crystal	symmetry	method	remark	B/G ratio	longitudinal sound velocity v_L [km s⁻¹]	transverse speed of sound [km s⁻¹]	v_m [km s⁻¹]	Debye temperature (Θ_D) [K]	minimum lattice thermal conductivity [W m⁻¹ K⁻¹]
Co3Al4	R-3m	r2SCAN	metallic, and in good metals electrons carry most of the heat	1.45	7.00	4.20	4.64	592	1.6
cubic AgPd12La4	No. 229	r2SCAN	metallic, and in good metals electrons carry most of the heat	4.62	3.89	1.59	1.80	201	0.55
ScIrAs	P-62m	r2SCAN	metallic, and in good metals electrons carry most of the heat	2.29	5.14	2.70	3.02	354	0.91
orthorhombic Ga5Cu2Sr	No. 71	r2SCAN	metallic, and in good metals electrons carry most of the heat	1.70	4.44	2.55	2.83	323	0.78
orthorhombic AuLaSr	No. 63	r2SCAN	metallic, and in good metals electrons carry most of the heat	2.15	2.64	1.41	1.58	148	0.30
orthorhombic IrMg2	No. 63	r2SCAN	metallic, and in good metals electrons carry most of the heat	2.00	4.68	2.56	2.86	337	0.86
tetragonal Bi2NdO4Br	No. 123	r2SCAN	-	1.88	3.86	2.15	2.39	271	0.66
triclinic Ag2AsPSe4	No. 1	r2SCAN+rVV10	-	2.47	2.57	1.32	1.48	149	0.33
rhombohedral HgSrO2	No. 166	r2SCAN	-	4.56	3.52	1.45	1.64	179	0.48
tetradymite-type Sb2Te2Se	R-3m	r2SCAN+rVV10	-	1.56	3.05	1.80	1.99	189	0.37
orthorhombic MoZrSc2O8	No. 65	r2SCAN	-	2.12	8.24	4.43	4.95	643	1.8
monoclinic Ni2Co	No. 12	r2SCAN	metallic, and in good metals electrons carry most of the heat	2.32	6.16	3.22	3.60	489	1.5
orthorhombic In2IrCa	No. 62	r2SCAN	metallic, and in good metals electrons carry most of the heat	2.16	3.89	2.08	2.33	246	0.56
orthorhombic Al2CO	No. 33	r2SCAN	-	1.79	9.70	5.49	6.11	814	2.3
rhombohedral U2EuCaO8	No. 166	r2SCAN	metallic, and in good metals electrons carry most of the heat	2.61	5.38	2.71	3.04	385	1.1
tetragonal Au3BaGe	No. 129	r2SCAN	metallic, and in good metals electrons carry most of the heat	3.27	3.02	1.41	1.59	165	0.40
hexagonal AuRh2Mg3Y3	No. 189	r2SCAN	metallic, and in good metals electrons carry most of the heat	2.86	4.34	2.12	2.38	256	0.62
Cs2KYAs2	Ibam	r2SCAN+rVV10	-	2.26	2.78	1.47	1.64	145	0.28
hexagonal Ga6Pt4Ca	No. 187	r2SCAN	metallic, and in good metals electrons carry most of the heat	4.29	4.03	1.70	1.92	222	0.63
trigonal AlZnAg	No. 156	r2SCAN	metallic, and in good metals electrons carry most of the heat	3.96	4.31	1.87	2.11	251	0.71
orthorhombic CoMnHf	No. 74	r2SCAN	metallic, and in good metals electrons carry most of the heat	1.73	4.73	2.70	3.00	365	0.94
IrSe2	Pnma	r2SCAN	metallic, and in good metals electrons carry most of the heat	1.90	4.15	2.31	2.57	282	0.66
cubic Al10Ta	No. 227	r2SCAN	metallic, and in good metals electrons carry most of the heat	2.02	6.40	3.50	3.90	446	1.1
tetragonal Ni8As	No. 139	r2SCAN	metallic, and in good metals electrons carry most of the heat	2.45	5.87	3.02	3.38	455	1.4
monoclinic Y6Ge3SeS2	No. 12	r2SCAN	metallic, and in good metals electrons carry most of the heat	1.53	5.16	3.05	3.38	348	0.75
cubic IrRuTiHf	No. 216	r2SCAN	metallic, and in good metals electrons carry most of the heat	5.70	4.43	1.67	1.90	224	0.68
KFeSe2	C2/c	r2SCAN+rVV10	-	2.04	3.04	1.66	1.85	184	0.39
trigonal Ga6Cu3Co	No. 156	r2SCAN	metallic, and in good metals electrons carry most of the heat	2.03	5.00	2.73	3.04	373	0.99
trigonal La3SbTe2	No. 164	r2SCAN+rVV10	metallic, and in good metals electrons carry most of the heat	1.97	3.94	2.17	2.42	222	0.44
monoclinic Zn3Rb2O4	No. 15	r2SCAN	-	2.06	4.52	2.45	2.74	327	0.85
tetragonal AgPd2Ca	No. 123	r2SCAN	metallic, and in good metals electrons carry most of the heat	2.35	4.25	2.21	2.48	283	0.71
monoclinic V6CP2	No. 12	r2SCAN	metallic, and in good metals electrons carry most of the heat	1.85	8.09	4.53	5.04	658	1.8